First-principles data

crystal  space group  case  method  remark  result
ScAl2Si2  P-3m1  -  DFT (r2SCAN)  -  bulk modulus B 88 GPa
Y2ZrScP2  Immm, #71  +1.6% biaxial strain in the (001) plane  hybrid DFT (HSE06)  -  calculated energy band gap 0.00 eV
WSSe  R3m, #160  +1% biaxial strain in the (0001) plane  PBEsol on HSE06 bands with spin–orbit coupling  doubtful  300 K electron mobility averaged over x, y and z 158.0 cm2/V·s; electron mobility μn (avg. in strained plane, T = 300 K) 225.5 cm2/V·s
Zn2SnPbSb4  I-4, #82  at 3 GPa  DFT (r2SCAN)  -  near-Fermi-level density of states (DOS, window half-width ≈ 0.2 eV) 0.042 states/eV per atom
LaPdAuZn  R3m, #160  on the lattice of LaPdCuZn  DFT (r2SCAN)  -  near-Fermi-level density of states (DOS, window half-width ≈ 0.2 eV) 0.463 states/eV per atom; average Fermi velocity 5.963 10⁵ m/s
HfSiC2  P63mc, #186  -  AM05  doubtful: it includes the strain energy of another functional's geometry  E_form -0.03 eV atom⁻¹
NaZnSeH  R-3m, #166  +1.5% biaxial strain in the (11-20) plane, other dimensions held  DFT (PBEsol)  -  total energy per atom referenced to zero strain 1.953 meV atom⁻¹; average of the two in-plane principal stresses (tension taken as positive) 1.123 GPa
Zr6InSi  Pm-3, #200  -  DFT (r2SCAN)  -  E_form -0.31 eV atom⁻¹
BaSr2CaSe4  Cmmm, #65  +1.5% biaxial strain in the (010) plane  DFT (r2SCAN)  -  distance from strontium to the furthest atom in its first coordination sphere 3.191 Å; lattice strain perpendicular to the (010) planes -0.491 %
Ga2Al3P3As2  R3m, #160  -  DFT (PBEsol)  without LO-TO splitting  highest phonon wavenumber at q = 0 (without LO–TO splitting) 445 cm^-1
FeAl2Si  P63/mmc  -  hybrid DFT (HSE06)  -  calculated energy band gap 0.00 eV
ordered Mg0.5Zn0.5Se  Pmn21, #31  -  DFT (PBEsol)  -  calculated direct band gap 1.360 eV
NiSnF6  R-3  -  hybrid DFT (HSE06)  without LO-TO splitting  highest phonon wavenumber at q = 0 (without LO–TO splitting) 635 cm^-1
RbCsCd2As2  P-3m1, #164  -  SevenNet-l3i5 (machine-learned potential)  -  Voigt–Reuss–Hill shear modulus 11.63 GPa; E_VRH 29.17 GPa; C11 64.32 GPa; C12 27.02 GPa; C13 7.03 GPa; C33 16.06 GPa
Zn3SnS4  P4/mmm  -  hybrid DFT (HSE06)  -  atomic volume 18.5 A^3/atom
RaS2  C2/c, #15  -1.6% biaxial strain in the (001) plane  DFT (PBEsol)  -  atomic volume 30.0 A^3/atom